| Crystal | Symmetry | Case | Functional | Remark | Result |
|---|---|---|---|---|---|
| Si(110):H | - | band of the bend of SiH bonded to three Si (4 modes per cell) at the reacting site before the step H* + H* → H2(g) (at two bonded surface atoms (Si-H and Si-H)), simulation cell of 1.3 nm² | DFT-PBEsol | - | intensity-weighted centroid of the harmonic frequencies 595 cm⁻¹ |
| baddeleyite-type hafnia | - | (C_O–Sn_Hf) defect complex, charge +4, at a 3-fold site of O, C1 symmetry, local vibrational mode: the highest of 3, mainly a stretch of O-C | RPBE at r²SCAN's lattice | its lab check passed, but had no case like this | harmonic vibrational frequency 1480 cm⁻¹ |
| hydroxylated bixbyite In2O3(111) surface with 3.4 bridging OH/nm² | - | loss peak (mostly the O-H stretch of OH bonded to two In) in the infrared difference spectrum (after less before, reacting groups only, field normal to the surface, 20 cm-1 line width) of the step O-H* + SiMe3(NMe2) → O-SiMe3* + HNMe2, simulation cell of 1.8 nm² | r²SCAN+rVV10 | such values missed their lab check in r2SCAN+rVV10; noisy force constants; the product may have lower forms | harmonic frequency 3801 cm⁻¹ |
| α-quartz silicon dioxide | P3_221, #154 | (C_O–Li_i) defect complex, charge -1, C1 symmetry, local vibrational mode: the only one, in a phonon gap | DFT-r2SCAN | its lab check passed, but had no case like this | harmonic vibrational frequency 1025 cm⁻¹ |
| H-terminated 4H-SiC(11-20) (apart from the reaction site) | - | band of the Si-H stretch of SiH3 bonded to C (the higher in wavenumber of 2 such; one mode per cell) at the reacting site after the step SiH4(g) → SiH3* + H* (at two bonded surface atoms (bare Si and bare C)), simulation cell of 1.1 nm² | r²SCAN+rVV10 | the product may have lower forms | harmonic frequency 2275 cm⁻¹; Morse-corrected vibrational frequency 2196 cm⁻¹; harmonic frequency with H replaced by D 1637 cm⁻¹ |
| IGZO | P2/m, #10 | point defect N_i, Ga and Zn ordered in rows, charge 0, C1 but nearly Cs symmetry, local vibrational mode: the 2nd highest of 2, an asymmetric Ga-N-In stretch | RPBE at r²SCAN's lattice | its lab check passed, but had no case like this | harmonic vibrational frequency 739 cm⁻¹ |
| β-Si3N4(0001) with 6.0 NH2 and 6.0 NH per nm² | - | band of the bend of NH bonded to two Si (the 2nd highest in wavenumber of 3 such; one mode per cell) at the reacting site after the step N-H* + SiMe2(NMe2)2 → N-SiMe2(NMe2)* + HNMe2, 1.5 nm² cell | r²SCAN+rVV10 | such values missed their lab check in r2SCAN+rVV10; the product may have lower forms | harmonic frequency 1214 cm⁻¹; harmonic frequency with H replaced by D 1011 cm⁻¹ |
| hexagonal lanthana | - | (H_i–H_i) defect complex, charge +2, at a 4-fold site of O, C1 but nearly Cs symmetry, local vibrational mode: the 3rd highest of 6, a bend or wag of H across its bond to O | HSE06 at r²SCAN's lattice | - | harmonic vibrational frequency 1194 cm⁻¹ |
| baddeleyite (zirconium dioxide) | - | (Ga_Zr–N_O) defect complex, charge +2, at a 3-fold site of O, C1 symmetry, local vibrational mode: the only one | RPBE at r²SCAN's lattice | its lab check passed, but had no case like this | harmonic vibrational frequency 962 cm⁻¹ |
| beta-gallium(III) oxide | - | (C_O–C_O) defect complex, charge +2, at a 3-fold site of O, C1 symmetry, local vibrational mode: the only one, mainly a stretch of C-C | PBEsol at r²SCAN's lattice | its lab check passed, but had no case like this | harmonic vibrational frequency 1873 cm⁻¹ |
| AlN(10-10), with one NH2 on each top Al and one H on each top N | - | gain peak (mostly the antisymmetric C-H stretch of CH3 bonded to C) in the infrared difference spectrum (after less before, reacting groups only, field normal to the surface, 20 cm-1 line width) of the step N-H* + Hf(NEtMe)4 → N-Hf(NEtMe)3* + HNEtMe, 0.9 nm² cell | r²SCAN+rVV10 | noisy force constants; the product may have lower forms | harmonic frequency 3092 cm⁻¹ |
| α-aluminum oxide | R-3c, #167 | point defect C_Al, charge -1, C3 symmetry, local vibrational mode: the only one found about its light atoms | PBEsol at r²SCAN's lattice | its lab check passed, but had no case like this; further local modes may be missing | harmonic vibrational frequency 942 cm⁻¹ |
| gaseous C2HF⁻ | - | doublet, anion of: fluoroacetylene | ωB97X-D3(BJ) | the ion is at best metastable | harmonic frequency 1 of 6 (lowest to highest) 484 cm⁻¹; harmonic frequency 2 of 6 (lowest to highest) 643 cm⁻¹; harmonic frequency 3 of 6 (lowest to highest) 727 cm⁻¹; harmonic frequency 4 of 6 (lowest to highest) 914 cm⁻¹; harmonic frequency 5 of 6 (lowest to highest) 1634 cm⁻¹; harmonic frequency 6 of 6 (lowest to highest) 3159 cm⁻¹ |
| wurtzite GaN | P63mc | N on Ga's site, charge +1, C3v symmetry, local vibrational mode: the 3rd highest of 5, mostly of atoms other than the defect's N, in a phonon gap | HSE06 at r²SCAN's lattice | its lab check passed, but had no case like this | harmonic vibrational frequency 452 cm⁻¹ |
| clean Ru(0001) surface | - | band of the scissor of NH2 bonded to N and Ru (one mode per cell) at the reacting site after the step N2H4 → NHNH2* + H* (N2H4 dissociates at a bond to H), simulation cell of 1.0 nm² | r²SCAN+rVV10 | such values missed their lab check in r2SCAN+rVV10; the product may have lower forms | harmonic frequency 1594 cm⁻¹; harmonic frequency with H replaced by D 1174 cm⁻¹ |